First-principles data

HgZnTe2 (space group I-42d), temperature: 300 | Boltzmann equation in r²SCAN | orientation-averaged phonon thermal conductivity at 300 K from r²SCAN Boltzmann transport calculations: 1.09 W m-1 K-1 | 300 K lattice thermal conductivity (LTC) in the lowest-κ direction from r2SCAN Boltzmann transport calculations: 1.08 W m-1 K-1 | ratio of largest to smallest principal lattice thermal conductivity at 300 K from the phonon Boltzmann equation at the r²SCAN level: 1.04 | average frequency-normalised phonon linewidth at 300 K (Boltzmann transport, r2SCAN): 4.00 % | fraction of the phonon thermal conductivity carried by interband tunneling at 300 K (r2SCAN BTE): 8.00 %
Mg3CrV2F12 (space group P-1) | r2SCAN | G: 38 GPa | elastic modulus (E): 101 GPa